First-principles data

Compound	Space group	Theory	Remark	Result
Gd2CoGa8	P4/mmm, tetragonal	r2SCAN meta-GGA	-	Fermi-level DOS projected onto Gd 5d orbitals (per eV per Gd atom) 0.37; Fermi-level DOS projected onto Gd 4f orbitals (per eV per Gd atom) 0.070; Fermi-level DOS projected onto Co 3d orbitals (per eV per Co atom) 0.67; Fermi-level DOS projected onto Ga 4s orbitals (per eV per Ga atom) 0.065; Fermi-level DOS projected onto Ga 4p orbitals (per eV per Ga atom) 0.20
Ca6CoN5	P63/mcm	r2SCAN meta-GGA	-	E(VB) − E(VB−1) in the spin channel of the valence-band maximum 0.00 eV
SrPdSn	Pnma, orthorhombic	r2SCAN meta-GGA	-	size of the Pd NMR quadrupolar coupling C_Q 126 MHz; highest-frequency Pd NQR line 37.6 MHz; principal component of the electric field gradient at the tin site -9.84 ×10²¹ V/m²; EFG asymmetry (Sn) 0.79
SrB4Se7	Pmn21, orthorhombic	r2SCAN meta-GGA	-	B/G 1.35; longitudinal speed of sound 4.74 km/s; speed of sound (transverse waves) 2.89 km/s; average acoustic velocity 3.19 km/s; Debye characteristic temperature 354 K; theoretical minimum κ_L 0.81 W/(m K)
Nb2Pd8In	C2/m, monoclinic	r2SCAN meta-GGA	-	Fermi-level DOS projected onto Nb 4d orbitals (per eV per Nb atom) 1.16; Fermi-level DOS projected onto Pd 4d orbitals (per eV per Pd atom) 0.30; Fermi-level DOS projected onto In 5s orbitals (per eV per In atom) 0.085; Fermi-level DOS projected onto In 5p orbitals (per eV per In atom) 0.34
PaCoAl	P-62m, hexagonal	r2SCAN meta-GGA	-	Fermi-level DOS projected onto Pa 6d orbitals (per eV per Pa atom) 0.36; Fermi-level DOS projected onto Pa 5f orbitals (per eV per Pa atom) 0.79; Fermi-level DOS projected onto Co 3d orbitals (per eV per Co atom) 0.28; Fermi-level DOS projected onto Al 3p orbitals (per eV per Al atom) 0.17
Sc4Pd3Ge	R-3m	r2SCAN meta-GGA	-	400–700 nm absorption cross section per volume of a sphere in water in the small-particle limit 22 μm²/μm³; 700–1350 nm absorption cross section per volume of a sphere in water in the small-particle limit 8.8 μm²/μm³
Ba2Ag5Zn4	C2/m, monoclinic	r2SCAN meta-GGA	-	5p orbital population per Ba atom (occupied states) 6.0; E_F-referenced center of mass of the occupied Ba 5p partial DOS -14.07 eV; 4d orbital population per Ag atom (occupied states) 9.9; E_F-referenced center of mass of the occupied Ag 4d partial DOS -4.88 eV; 3d orbital population per Zn atom (occupied states) 10; E_F-referenced center of mass of the occupied Zn 3d partial DOS -7.55 eV
KYCl4	P2/c	r2SCAN+rVV10 shifted to the HSE06 gap	-	refractive index n for 589 nm light polarised at 19° to the c axis 1.67; refractive index along the b axis at 589 nm 1.70; index of refraction at 28° to the a-axis for a wavelength of 589 nm 1.72
MgTi2FeIr2Ga2	P-4m2, tetragonal	r2SCAN meta-GGA	-	size of the Ga NMR quadrupolar coupling C_Q 2.12 MHz; highest-frequency Ga NQR line 1.07 MHz
GdNiBC	P4/nmm	r2SCAN meta-GGA	-	atomic volume 12.3 Å^3/atom
TlCuPS3	P21/c, monoclinic	r2SCAN meta-GGA	-	E(VB) − E(VB−1) 0.00 eV
Zr2PdAl6	P-3m1, trigonal	r2SCAN meta-GGA	-	average Zr Bader charge 1.26 e; average Pd Bader charge -2.75 e; average Al Bader charge 0.04 e
BaErFe4O7	C2, monoclinic	r2SCAN+U	-	E(VB) − E(VB−1) in the spin channel of the valence-band maximum 0.09 eV
K2B4O5(OH)4·H2O	P-1, triclinic	HSE06 hybrid DFT	-	computed smallest direct gap 7.15 eV; computed E_g^SOC 7.10 eV
K3AcSb2Se6	C2/m, monoclinic	r2SCAN+rVV10	-	nearest-neighbour Sb–Se distance 2.91 Å; nearest-neighbour Ac–Se distance 3.09 Å; nearest-neighbour K–Se distance 3.21 Å
Hf2NiZn3	Pmm2, orthorhombic	r2SCAN meta-GGA	-	average Bader volume per Hf atom 14.8 Å^3; average Bader volume per Ni atom 16.3 Å^3; average Bader volume per Zn atom 16.6 Å^3
BaMnBr4	I41/amd	r2SCAN+U+rVV10 shifted to the HSE06 gap	-	n_∞ 1.74; ion-clamped dielectric constant 3.01; refractive index at 589 nm 1.77; optical anisotropy Δn in the long-wavelength limit 0.041; birefringence at a wavelength of 589 nm 0.045; Abbe number 31
Ca7Sn6	Pnma, orthorhombic	r2SCAN meta-GGA	-	shortest Sn–Sn distance 2.87 Å; nearest-neighbour Ca–Sn distance 3.12 Å
Mg2Pd5Au2	C2/m	r2SCAN meta-GGA	-	average Bader volume per Mg atom 5.5 Å^3; average Bader volume per Pd atom 17.6 Å^3; average Bader volume per Au atom 21.5 Å^3
ErBi2O4Cl	P4/mmm, tetragonal	r2SCAN shifted to the HSE06 gap	4f levels left out	computed onset–gap separation (E_onset − E_gap) 0.48 eV; photon energy hν at the 10 per micron onset of direct absorption 4.62 eV; absorption coefficient at 589 nm from direct transitions 0.00 per μm; ideal solar cell efficiency for a 0.5 μm thick absorber with direct absorption only 4.4 %
Fr6NiSi2O8	P-1	r2SCAN+U	-	nearest-neighbour Si–O distance 1.63 Å; nearest-neighbour Ni–O distance 1.91 Å; nearest-neighbour Fr–O distance 2.93 Å
Ba3MnGe2O8	P-3m1	r2SCAN+U	-	B/G 1.99; longitudinal speed of sound 5.18 km/s; speed of sound (transverse waves) 2.84 km/s; average acoustic velocity 3.17 km/s; Debye characteristic temperature 380 K; theoretical minimum κ_L 0.98 W/(m K)
Rh5CuAl4	P4/mmm, tetragonal	r2SCAN meta-GGA	-	ε_2 at 0.5 eV excluding the intraband (Drude) term 34; ε_2 at 0.75 eV excluding the intraband (Drude) term 29; ε_2 at 1 eV excluding the intraband (Drude) term 27; ε_2 at 1.25 eV excluding the intraband (Drude) term 31; ε_2 at 1.5 eV excluding the intraband (Drude) term 25; ε_2 at 2 eV excluding the intraband (Drude) term 17